First-principles data

| compound | space group | system | theory | remark | result |
|---|---|---|---|---|---|
| In-Ga-Zn oxide (amorphous, 1:2:1 metal atomic ratio) | - | Ga atom (bonded to 4 O; 3.85 Å from the defect) at interstitial H (charge -1; as a hydroxyl; nearest metals In at 2.5 Å, Zn at 2.6 Å, In at 2.7 Å, In at 2.7 Å and Zn at 2.8 Å) | r²SCAN | not checked against measurements; a learned potential made the glass; it may ionize in a larger cell; metals trap two of the electrons, and in HSE06 such forms are almost never as stable as charge +1; includes a lasting rearrangement of the glass; without the cell's charged background, about 0.2 eV higher per unit of positive charge; with the core hole its sign may differ | Ga 1s binding energy shift in the initial-state approximation, relative to the Ga mean in the pristine film -0.02 eV; initial-state Ga 1s core-level binding energy shift relative to the same atom in the defect-free structure 0.04 eV |
| gaseous AsH(NMe2) | - | name: (dimethylamido)hydridoarsenic | binary-encounter-Bethe (BEB) theory on Hartree-Fock orbitals with an ωB97M-V threshold | this method missed its lab check | maximum total EI cross section 12.1 Å² |
| gas-phase dissociative ionization e⁻ + Mo(CO)4(py) → Mo(CO)3(py)⁺ + CO + 2 e⁻ | - | py: pyridine | ωB97M-V//ωB97X-D3(BJ) | not checked against measurements; far from the other functionals | thermodynamic threshold (T = 0 K) 7.99 eV |
| HfO2 | Pca21 | interstitial O, net spin 0 μB at charge +2 and 1 μB at charge +1, in a metastable form at charge +2 | HISS + one-dimensional multiphonon theory with HSE06 coupling | a lower electronic state was found; one charge is never the lowest (negative U); one vibration describes it poorly; from an extrapolated curve; other routes probably dominate; such values missed their lab check badly, and real capture can be far faster | direct NMP electron capture cross section, 300 K, charge state +2 1.3e-14 cm² |
| the aqueous oxidation of the Si-Ge bond of SiH2(GeH3)-GeH3 (a cluster model of SiGe) by HO2⁻ | - | 2 further explicit waters, etchant at 1 mol/L, multistep oxidation | PBE0-D3(BJ)/SMD//B3LYP-D4 | this method missed its lab check | Gibbs energy change ΔG for forming the prereaction complex from the separated reactants at 25 °C 30.7 kJ mol⁻¹; Gibbs free energy of the first transition state (Si-O bond formation) relative to the separated reactants at 25 °C 37.1 kJ mol⁻¹; free energy ΔG of the reaction intermediate referenced to infinitely separated reactants (adduct, 25 °C) 22.6 kJ mol⁻¹; Gibbs free energy of TS2 (Ge–O bond formation, Si–Ge and O–O bond cleavage, H transfer) relative to the separated reactants at 25 °C 46.8 kJ mol⁻¹; Gibbs free energy change from the separated reactants to the product complex at 25 °C -388.5 kJ mol⁻¹ |
| bare Mo(110) slab | - | surface Mo atom (bonded to 10 Mo, and to 2 C of the adsorbate; 0.1 Å above the adsorbate-free surface's top heavy atom; one of 2 alike) beside intact adsorbed Ru(EtCp)2, coverage 0.89 per nm² | r2SCAN on r2SCAN+rVV10 geometries | partly dissociated, with a bond stretched by over 18% | Mo Bader charge (ground state) 0.19 e; Bader charge of Mo with the core hole (hole charge included) -0.27 e; highest minus lowest initial-state Mo 3d5/2 core-level shift (CLS) among like atoms 0.13 eV |
| Co | P6₃/mmc, No. 194 | suspended 1.52 nm diameter [2-1-10]-oriented nanowire, 43 atoms per repeat, 300 K, current along the wire, by projection on atomic spheres | GGA-PBEsol | a lower magnetic state may have been missed | G_undercoordinated/G_total (ballistic) 52.0 % |
| IrSi | Pnma, No. 62 | vacancy-assisted vanadium migration, on Ir's site, paired with a vacancy of Ir, axes b < a < c | r²SCAN | this method missed its lab check; an upper bound | diffusion activation energy at constant vacancy concentration 3.06 eV |
| NbB₂ | P6/mmm, No. 191 | vacancy-assisted Sb migration, on Nb's site, paired with a vacancy of Nb | r²SCAN | - | Bader charge of Sb in the lowest-energy configuration 0.98 e; μ(Sb) in the lowest-energy state 0 μ_B; defect relaxation volume in the ground state 3.9 Å³; shortest Sb-B distance in the lowest-energy state 2.30 Å; shortest Sb-Nb distance in the lowest-energy state 2.94 Å |
| amorphous Ga-Zn oxide (Ga:Zn = 5:1) | - | Ga atom (bonded to 4 O; 3.51 Å from the defect) at an O vacancy with one H 2.2 Å away (charge -1; as H on metal; the missing O was bonded to 2 Ga and 1 Zn; the metals nearest to the vacant site are Ga at 1.4 Å, Ga at 1.6 Å, Zn at 2.4 Å, Ga at 2.7 Å and Zn at 3.1 Å) | r²SCAN | such values missed their lab check; a learned potential made the glass; metals trap two of the electrons | nuclear quadrupole coupling constant C_Q of ⁷¹Ga 17.9 MHz; EFG asymmetry parameter η 0.15 |
| the gas-phase protolysis MoCl4 + HBr → MoBrCl3 + HCl | - | - | PW6B95-D3(BJ)//ωB97X-D3(BJ) | the same calculation in ωB97M-V missed its lab check on activation energies | activation enthalpy at 298 K relative to the separated reactants on the triplet surface 50.3 kJ mol⁻¹ |
| a-Ga-Zn-O (cation ratio Ga:Zn = 1:1) | - | Zn atom (bonded to 4 O; 3.23 Å from the defect) at an O vacancy (charge 0; the missing O was bonded to 2 Ga and 1 Zn; nearest metals Ga at 1.4 Å, Zn at 1.8 Å, Ga at 2.0 Å, Zn at 3.1 Å and Zn at 3.2 Å) | HSE06 on r2SCAN geometries | such values missed their lab check; a learned potential made the glass | zinc-67 quadrupolar coupling C_Q -21.0 MHz |
| Al₃Ta | I4/mmm, No. 139 | (Oᵢ–V_Al) defect complex, vacancy on the 2b Al site, D022 structure | GGA-PBEsol | not checked against measurements; probably only metastable against splitting into two defects | E_f − E_f,min for O sites, Al-rich limit bounded by zero native defect formation energy 3.39 eV; E_f − E_f,min for O sites, Ta-rich limit bounded by zero native defect formation energy 0.74 eV; E_f − E_f,min for O sites at mid-range chemical potentials 1.88 eV |
| a-HfO₂-coated a-In₂O₃ | - | In atom (bonded to 5 O at 2.07 to 2.24 Å; 3.1 Å from the defect's centre; 3.3 Å into the amorphous In2O3 from the interface) at an O vacancy with added N (charge +4; spin moment 1 μB; 0.3 Å into the amorphous In2O3 from the interface) in a stack | HSE06 ΔSCF | atoms' shifts narrowly missed their lab check; one small model of the interface; the mean of any spin-split line; includes a wider rearrangement of the stack; atoms move off their sites | In 3d BE shift vs. the same atom without the defect 0.95 eV |
| hexagonal close-packed Ti | - | diffusion of Ti-site Pd via Ti vacancies, path: the lowest for long-range travel within one plane | r²SCAN | a rival form or path lies close; the same calculation in PBEsol missed its lab check | ΔV_m (> 0 if the migration barrier rises under compression) -0.1 Å³; slope of migration energy vs. tensile biaxial strain in the (001) plane -23 meV/%; (∂E_m/∂ε)_min over orientations, uniaxial stress along [100], tension positive -31 meV/%; upper limit over orientations of the slope of hopping barrier versus tensile strain, uniaxial loading along [100] 40 meV/% |
| Al(C2H5)3 adsorbed on Al-terminated θ-CuAl2(001) precovered with 3.3 (Cp) per nm² | - | 1.83 nm² cell | r2SCAN+rVV10//rev-vdW-DF2 | the same calculation in rev-vdW-DF2 missed its lab check on clean surfaces | E_ad (negative = bound) -1.09 eV |
| added Zr atom in a-Cu₅₀Ta₅₀ | - | relaxed from the largest voids, mean over sites | r²SCAN | not checked against measurements; a learned potential made the glass; other atoms move most in some hops | solution energy at the transition state of the lowest-barrier hop (bulk Zr reference) 1.93 eV |
| SiH₄(ads) → SiH₃(ads) + H(ads) on Si-terminated tetragonal MoSi₂(112), (CH₃)₃CN-precovered at 2.4 nm⁻² | - | 1.65 nm² cell | rev-vdW-DF2 | this method missed its lab check on clean surfaces' barriers; the clean surface's cell may differ in width | coverage-induced shift of the transition-state energy from its clean-surface value, both relative to the gas phase 0.51 eV |
| bilayer of ZrSSe (Se-Zr-S from the bottom) on ZrSSe (S-Zr-Se from the bottom) sliding from AbC AcB to AbC BaC stacking | - | sites lettered from the bottom, anions in capitals | rev-vdW-DF2 | not checked against measurements; sensitive to the choice of valence shells | interlayer binding energy E_b 19.02 meV/Å²; sliding energy barrier 14.00 meV per unit cell; interlayer slip barrier per unit interface area 1.173 meV/Å²; τ_max for interlayer sliding 276 MPa |
| perovskite SrZrO3 with 1 Ca for Zr and 1 O vacancy in 8 formula units | - | lowest arrangement found, stress-free, space group P1, pseudocubic axes a ≤ b ≤ c | LDA | the same calculation in PBEsol on the r2SCAN+rVV10 structure missed its lab check | clamped-ion permittivity ε_∞,a 4.50; ion-clamped dielectric constant along b 4.44; electronic (ion-clamped) permittivity along c 4.49 |
| threefold-coordinated Si atom with one dangling bond and three O neighbours, near the interface between SiO₂ and Si(110) | - | 4.3 Å into the amorphous SiO2 from interface 2, total charge 0, reaction: Si• + H2O → Si-OH + H | r2SCAN+rVV10 | one path at one site in one model; an end point may not be fully relaxed; more than one step, with one saddle converged; r2SCAN's zero-point terms may not suit the hybrids; not checked against measurements | energy of the transition state with respect to the neutral dangling bond plus free H₂O -0.20 eV |
| a-Al₂O₃-coated a-InGaZnO₄ | - | Al atom (bonded to 5 O at 1.83 to 1.93 Å and 1 F at 2.08 Å; bonded to the added F; 1.2 Å into the amorphous Al2O3 from the interface) at W on Ga's site with added F (charge +2; at the interface) in a stack | r2SCAN ΔSCF on HSE06 geometries | atoms' shifts narrowly missed their lab check; one small model of the interface; includes a wider rearrangement of the stack; atoms move off their sites; the frozen core made Al's shifts 12% off in test molecules | Al 2p BE shift vs. the same atom without the defect 0.78 eV |
| gallium-doped ZrO₂ in the polar Pca2_1 phase, Ga on 6.25% of cation sites with compensating V_O on 1.56% of O sites | - | clamped to the polar phase's (111) plane at +2% biaxial strain, in its own lowest orientation, one quasi-random Zr30Ga2O63 cell | HSE06 on r2SCAN+rVV10 geometries | not checked against measurements | HOMO energy relative to the polar Pca2_1 film, anion-aligned 0.00 eV; CBM relative to the polar Pca21 film's CBM, anion-aligned 0.00 eV |
| the aqueous cleavage of the Si-F bond of Si(SiH3)3-F (a cluster model of silicon after a halogen's etch) by acid hydrolysis with H3O⁺ | - | 4 further explicit waters, etchant at 1 mol/L, associative path | PBE0-D3(BJ)/SMD//B3LYP-D4 | this method missed its lab check; no saddle was found, so a constrained structure stands in for it; probably too high, as the hydronium must stay beside the bond | Gibbs free energy of the first transition state (Si-O bond formation) relative to the separated reactants at 25 °C 76.9 kJ mol⁻¹ |
| gaseous AuCl3 | - | name: gold trichloride | binary-encounter-Bethe (BEB) theory on G0W0 levels//ωB97X-D3(BJ) | not checked against measurements | total cross section for ionization by electron impact at 100 eV 15.2 Å²; total cross section for ionization by electron impact at 200 eV 12.1 Å²; total cross section for ionization by electron impact at 500 eV 7.09 Å²; total cross section for ionization by electron impact at 1000 eV 4.30 Å² |
| β-Ga₂O₃ | - | (Fe_Ga–Hᵢ) defect complex, in its lowest form at each charge | DD-r2SCAN | the supercell may bias an open shell's anisotropy; not checked against measurements | lowest eigenvalue of the elastic dipole tensor in charge state 0 (positive for lattice expansion) 3.4 eV; intermediate eigenvalue of the elastic dipole tensor in charge state 0 (positive for lattice expansion) 9.5 eV; largest principal value of the elastic dipole tensor in charge state 0 (positive for lattice expansion) 10.0 eV |
| oxidative attack of aqueous HO₂⁻ on the Ge–Si bond of the GeH₂(SiH₃)–SiH₃ cluster model of SiGe | - | 4 further explicit waters, etchant at 1 mol/L, multistep oxidation | ωB97M-V/SMD//B3LYP-D4 | this method missed its lab check; ωB97M-V's barriers for Ge and SiGe are far above those from measured etch rates | ΔE‡_elec(gas) contribution to ΔG‡ (25 °C) -79.0 kJ mol⁻¹; continuum solvation term of the activation Gibbs energy ΔG‡ at 25 °C 74.7 kJ mol⁻¹; ΔZPE term of the free-energy barrier ΔG‡ at 25 °C 2.9 kJ mol⁻¹; thermal enthalpy contribution to the Gibbs free energy of activation at 25 °C 3.4 kJ mol⁻¹; −TΔS‡ at 25 °C 43.0 kJ mol⁻¹ |
| single Co adatom on the Al_0.75Mn_0.25 top layer of Al(111) | - | - | GGA-PBEsol | not checked against measurements; the adatom is metastable, as it's lower once it enters or rearranges the surface; the adatom is partly embedded, or the surface buckles under it; functionals disagree on its spin; the added element's arrangement is assumed | E_exch, barrier for swapping with a top-layer atom 0.152 eV |
| a-HfO₂ between two TaN(001) contacts (4.8 extra O/nm²) | - | Ta atom (bonded to 1 O at 2.08 Å, 5 N at 2.23 to 2.39 Å and 1 Ta at 2.75 Å; 2.9 Å from the defect's centre; in the electrode's outer plane) at H on O's site (1.9 Å into the amorphous HfO2 from the electrode's outer plane) in a stack | r²SCAN | one small model of the interface; the stack has a lower, rebuilt form; includes a wider rearrangement of the stack; atoms move off their sites | Ta Bader charge (ground state) 1.82 e |
| GaN | - | Re_Ga defect, charge +2, 2 unpaired electrons, no free-carrier scattering, 1e20 defects/cm³, 300 K, relaxation-time approximation | PBEsol (partly with r2SCAN force constants) + T-matrix and Boltzmann transport | the same calculation in r2SCAN missed its lab check on dopants that give free carriers; the defect's scattering is probably a little low; leaves out scattering by the defect's spin or reorientation; from a small supercell, whose images affect the defect strongly | upper cutoff frequency for 50% of the cumulative phonon thermal conductivity 1.7 THz; phonon mean free path Λ corresponding to a normalized cumulative thermal conductivity of 50% 840 nm |
| the gas-phase reaction Hf(CH3O)(MeCp)2(CH3) + Si(O)(OSiH3)2 → Hf(OSi(CH3)(OSiH3)2)(CH3O)(MeCp)2 | - | second reactant: a molecular model of a silanone, which is an Si=O; surface modeled: silica | r2SCAN-D4//ωB97X-D3(BJ) | not checked against measurements | ΔH_rxn at 298 K -388.1 kJ mol⁻¹ |
| the reaction TiCl4* → TiCl3* + Cl* on Al-terminated Al3Ti(110) precovered with 5.7 C2H5 per nm² | - | 1.4 nm² cell | RPBE//rev-vdW-DF2 | the program warned about an electronic state; the layer rearranges into a higher form than its reference, and a lower one may exist; only an estimate, as no saddle converged | apparent activation barrier, referenced to the gas-phase reactant 2.26 eV |